- W2Se7 (P3): DD-r²SCANH with spin-orbit coupling bandgap difference (lowest direct − fundamental, DD-r2SCANH) 0.00 eV
- trigonal AlSiP (P3m1, trigonal): DD-r²SCANH bandgap difference (lowest direct − fundamental, DD-r2SCANH) 0.80 eV
- KVWO6 (Pnma): DD-r²SCANH with spin-orbit coupling bandgap difference (lowest direct − fundamental, DD-r2SCANH) 0.00 eV
- orthorhombic Rb2CuNbTe4 (Fddd, orthorhombic): DD-r²SCANH with spin-orbit coupling bandgap difference (lowest direct − fundamental, DD-r2SCANH) 0.36 eV